Simulation summary

c-BN, complex of the H interstitial and the H interstitial, net charge 0 e; r2SCAN meta-GGA; q_Bader(B) for one atom 0.2 Å from the defect center 2.04 e; avg. Bader charge (3 N sites, 1.5 Å from defect center) -2.18 e; q_Bader(N) for one atom 2.3 Å from the defect center -1.87 e; avg. Bader charge (3 B sites, 2.3 Å from defect center) 2.19 e; avg. Bader charge (3 N sites, 2.7 Å from defect center) -2.19 e; avg. Bader charge (3 B sites, 3.0 Å from defect center) 2.20 e